Calculated properties

r²SCAN gives Sc2MgPd (space group P4/mmm) a Sc 3d partial density of states at the Fermi level per eV per Sc atom of 0.95 and a Pd 4d partial density of states at the Fermi level per eV per Pd atom of 0.15.

r2SCAN+rVV10 predicts that GaH2Br5 (space group P1) has an average Ga Bader charge of 1.39 e, an average H Bader charge of 0.23 e and an average Br Bader charge of -0.37 e.

r2SCAN+rVV10 predicts that KIn5Br6 (space group C2/m) has an electron effective mass m_e* at 12° to [10−1] of 0.36 m₀, an electron m* (∥ b) of 0.38 m₀ and an electron effective mass m_e* at 12° to [101] of 0.40 m₀.

r2SCAN+U gives SrNpZrO6 (space group P-31c) an electron occupation of the 2p subshell per oxygen atom of 4.7 and a centroid of the occupied O 2p PDOS (E_VBM = 0) of -2.10 eV.

r²SCAN gives K3NaP2O7 (space group C2221) a principal EFG component V_zz at the Na site of 1.32 ×10²¹ V/m², an asymmetry parameter of the electric field gradient at Na of 0.27, a magnitude of the Na quadrupole coupling constant of 3.33 MHz, a highest Na NQR frequency of 1.69 MHz, a principal EFG component V_zz at the P site of 6.72 ×10²¹ V/m² and an asymmetry parameter of the electric field gradient at P of 0.12.

r²SCAN gives SmRu2 (space group Fd-3m) a density of electronic states at ε_F of 0.88 per eV per atom.

r²SCAN predicts that Ce2VZnAs2O2 (space group P-4m2) has a Ce magnetic moment of 0.84 μB, a V magnetic moment of 2.37 μB and an As magnetic moment of -0.04 μB.

r²SCAN gives Pa3WN7 (space group C2221) an electron occupation of the 6d subshell per protactinium atom of 1.8, a centroid of the occupied Pa 6d PDOS (E_VBM = 0) of -3.39 eV, an electron occupation of the 5f subshell per protactinium atom of 1.6, a centroid of the occupied Pa 5f PDOS (E_VBM = 0) of -1.75 eV, an electron occupation of the 5d subshell per tungsten atom of 3.3 and a centroid of the occupied W 5d PDOS (E_VBM = 0) of -4.12 eV.

r2SCAN+rVV10 gives Ba5PbS6 (space group C2/m) a calculated energy gap of 2.56 eV.

r²SCAN gives Pd6Au5Sb (space group Immm) a plasma frequency ω_p of 5.00 eV, a √⟨v_F²⟩ of 7.60 ×10⁵ m/s, a figure of merit ρ_0λ of 15.7 ×10⁻¹⁶ Ω m², a lowest free-carrier plasma energy of 4.65 eV, a largest principal value of ω_p of 5.56 eV and a figure of merit ρλ along the optimal transport axis of 13.3 ×10⁻¹⁶ Ω m².

r²SCAN gives K2VO2F3 (space group Pnma) a 11 component of the elastic stiffness tensor in Voigt notation of 64.0 GPa, a 12 component of the elastic stiffness tensor in Voigt notation of 16.9 GPa, a 13 component of the elastic stiffness tensor in Voigt notation of 27.1 GPa, a 22 component of the elastic stiffness tensor in Voigt notation of 76.6 GPa, a 23 component of the elastic stiffness tensor in Voigt notation of 25.3 GPa and a 33 component of the elastic stiffness tensor in Voigt notation of 77.0 GPa.

r²SCAN gives BaPd5Sn3 (space group Cmcm) a ⟨V_Bader⟩(Ba) of 28.1 Å3, a ⟨V_Bader⟩(Pd) of 20.8 Å3 and a ⟨V_Bader⟩(Sn) of 21.0 Å3.

r2SCAN+rVV10 predicts that CaNi4Bi12 (space group Im-3) has a Ca 3d partial density of states at the Fermi level per eV per Ca atom of 0.28, a Ni 3d partial density of states at the Fermi level per eV per Ni atom of 0.59, a Bi 6s partial density of states at the Fermi level per eV per Bi atom of 0.058 and a Bi 6p partial density of states at the Fermi level per eV per Bi atom of 0.42.

r2SCAN+rVV10 gives C3H6N8Na2O4 (space group P-1) an electron occupation of the 2p subshell per carbon atom of 2.4, a centroid of the occupied C 2p PDOS (E_VBM = 0) of -5.54 eV, an electron occupation of the 2p subshell per oxygen atom of 5.0, a centroid of the occupied O 2p PDOS (E_VBM = 0) of -2.98 eV, an electron occupation of the 2p subshell per nitrogen atom of 3.3 and a centroid of the occupied N 2p PDOS (E_VBM = 0) of -3.15 eV.

r2SCAN+U predicts that ZnTiV(PO4)3 (space group Cc) has an average Zn Bader charge of 1.48 e, an average Ti Bader charge of 2.48 e, an average V Bader charge of 2.08 e, an average P Bader charge of 3.90 e and an average O Bader charge of -1.48 e.

r²SCAN predicts that HfCoGa2 (space group I4mm) has an unscreened Drude plasma energy of 1.26 eV, a minimum unscreened plasma energy over polarizations of 0.94 eV, a lowest volume plasmon energy E_p of 17.35 eV, an absorptance averaged over the solar spectrum in the opaque limit of 48 %, a visible transmittance T_vis at a film thickness of 10 nm of 20 % and a bandwidth of hyperbolic dispersion of 0.00 eV.